Relaxed structures from a DFT study of chd adsorbed on Pt(111)

They can include metastable forms and reference structures, such as a clean host or a free molecule. Learned potentials proposed many of the starting structures, and made any amorphous part.

A slab (C6H8Pt76), relaxed in rev-vdW-DF2 with the first 38 atoms held:
90
Lattice="12.1874 0 0 -6.0937 10.5546 0 0 0 25" pbc="T T F"
Pt 0 0 6
Pt 4.811 0.555 6
Pt 9.622 1.111 6
Pt 2.245 1.667 6
Pt 7.056 2.222 6
Pt -0.321 2.777 6
Pt 4.49 3.333 6
Pt 9.301 3.889 6
Pt 1.924 4.444 6
Pt 6.735 5 6
Pt -0.641 5.555 6
Pt 4.169 6.111 6
Pt -3.207 6.666 6
Pt 1.604 7.222 6
Pt 6.414 7.777 6
Pt -0.962 8.333 6
Pt 3.849 8.888 6
Pt -3.528 9.444 6
Pt 1.283 9.999 6
Pt 3.207 0.37 8.283
Pt 8.018 0.926 8.283
Pt 0.641 1.481 8.283
Pt 5.452 2.037 8.283
Pt 10.263 2.592 8.283
Pt 2.886 3.148 8.283
Pt 7.697 3.703 8.283
Pt 0.321 4.259 8.283
Pt 5.132 4.814 8.283
Pt -2.245 5.37 8.283
Pt 2.566 5.925 8.283
Pt 7.377 6.481 8.283
Pt 0 7.036 8.283
Pt 4.811 7.592 8.283
Pt -2.566 8.147 8.283
Pt 2.245 8.703 8.283
Pt -5.132 9.258 8.283
Pt -0.321 9.814 8.283
Pt 4.49 10.369 8.283
Pt 1.614 0.185 10.534
Pt 6.418 0.725 10.534
Pt 11.236 1.288 10.523
Pt 3.852 1.844 10.538
Pt 8.664 2.397 10.532
Pt 6.087 3.513 10.534
Pt 8.346 5.175 10.537
Pt 5.78 6.285 10.521
Pt -4.148 7.95 10.531
Pt 5.463 9.062 10.532
Pt -1.91 9.612 10.53
Pt 2.888 10.172 10.537
Pt 1.302 2.993 10.596
Pt -1.268 4.076 10.553
Pt 3.494 4.623 10.597
Pt 0.966 5.736 10.592
Pt -1.574 6.818 10.579
Pt 3.2 7.396 10.554
Pt 0.661 8.482 10.578
Pt 4.824 0.549 12.835
Pt 9.623 1.094 12.829
Pt 2.269 1.638 12.832
Pt 7.067 2.209 12.828
Pt -0.339 2.708 12.793
Pt 4.518 3.309 12.832
Pt 9.291 3.867 12.817
Pt 6.759 4.985 12.832
Pt 4.253 6.118 12.791
Pt -3.198 6.661 12.836
Pt 6.448 7.774 12.826
Pt -0.963 8.345 12.825
Pt 3.883 8.896 12.816
Pt -3.513 9.429 12.832
Pt 1.291 10.003 12.836
Pt -6.07 10.537 12.829
Pt 1.923 4.46 13.048
Pt -0.667 5.537 12.976
Pt 1.632 7.251 12.97
C -0.353 5.141 15.018
C 1.919 6.845 15.015
C 0.997 4.517 15.056
C 2.138 5.374 15.054
H -1.14 4.412 15.258
H 2.838 7.396 15.255
H 1.088 3.493 15.43
H 3.098 5 15.424
H -1.394 6.941 15.59
H 0.47 8.346 15.563
C -0.482 6.396 15.877
C 0.747 7.326 15.868
H -0.658 6.043 16.912
H 1.136 7.418 16.9

A slab (C6H8Pt76), relaxed in rev-vdW-DF2 with the first 38 atoms held:
90
Lattice="12.1874 0 0 -6.0937 10.5546 0 0 0 25" pbc="T T F"
Pt 0 0 6
Pt 4.811 0.555 6
Pt 9.622 1.111 6
Pt 2.245 1.667 6
Pt 7.056 2.222 6
Pt -0.321 2.777 6
Pt 4.49 3.333 6
Pt 9.301 3.889 6
Pt 1.924 4.444 6
Pt 6.735 5 6
Pt -0.641 5.555 6
Pt 4.169 6.111 6
Pt -3.207 6.666 6
Pt 1.604 7.222 6
Pt 6.414 7.777 6
Pt -0.962 8.333 6
Pt 3.849 8.888 6
Pt -3.528 9.444 6
Pt 1.283 9.999 6
Pt 3.207 0.37 8.283
Pt 8.018 0.926 8.283
Pt 0.641 1.481 8.283
Pt 5.452 2.037 8.283
Pt 10.263 2.592 8.283
Pt 2.886 3.148 8.283
Pt 7.697 3.703 8.283
Pt 0.321 4.259 8.283
Pt 5.132 4.814 8.283
Pt -2.245 5.37 8.283
Pt 2.566 5.925 8.283
Pt 7.377 6.481 8.283
Pt 0 7.036 8.283
Pt 4.811 7.592 8.283
Pt -2.566 8.147 8.283
Pt 2.245 8.703 8.283
Pt -5.132 9.258 8.283
Pt -0.321 9.814 8.283
Pt 4.49 10.369 8.283
Pt 1.6 0.172 10.539
Pt 6.41 0.745 10.537
Pt 11.223 1.277 10.535
Pt 3.85 1.855 10.527
Pt 8.655 2.4 10.537
Pt 1.287 2.954 10.533
Pt -1.289 4.064 10.534
Pt 0.961 5.73 10.535
Pt -1.606 6.843 10.523
Pt 0.64 8.513 10.528
Pt -1.932 9.62 10.534
Pt 2.883 10.173 10.526
Pt 6.105 3.544 10.582
Pt 3.544 4.656 10.602
Pt 8.321 5.178 10.556
Pt 5.758 6.282 10.597
Pt 3.218 7.384 10.573
Pt -4.193 7.947 10.563
Pt 5.463 9.038 10.57
Pt 4.804 0.53 12.832
Pt 9.613 1.112 12.834
Pt 2.229 1.641 12.833
Pt 7.055 2.204 12.837
Pt -0.333 2.759 12.827
Pt 4.48 3.263 12.814
Pt 9.315 3.865 12.831
Pt 1.875 4.404 12.824
Pt -0.645 5.539 12.833
Pt -3.158 6.659 12.802
Pt 1.557 7.227 12.818
Pt -0.969 8.329 12.83
Pt 3.81 8.935 12.798
Pt -3.527 9.434 12.835
Pt 1.262 9.995 12.835
Pt 6.09 10.546 12.831
Pt 6.43 7.733 12.941
Pt 6.776 4.975 12.988
Pt 4.091 6.071 13.036
C 6.174 6.995 14.925
H 4.442 3.652 15.023
C 6.825 5.643 14.987
C 4.709 6.97 15.018
H 7.895 5.732 15.224
C 3.973 5.76 15.193
H 4.197 7.925 15.181
H 2.913 5.869 15.44
H 6.666 7.802 15.491
C 4.639 4.509 15.715
H 6.646 3.69 15.907
C 6.143 4.668 15.939
H 4.136 4.224 16.656
H 6.307 5.074 16.958
